compound & space group & method & remark & energy relative to the composition-weighted average of WMo3Se8 and WZr3Se8 in their Pmm2 forms [meV/atom] \\
\hline
WZrMo2Se8 & Pmm2 & PBE & doubtful: it includes the strain energy of another functional's geometry & 39.08 \\
WZr2MoSe8 & Pmm2 & r2SCAN & doubtful: it includes the strain energy of another functional's geometry & 62.20 \\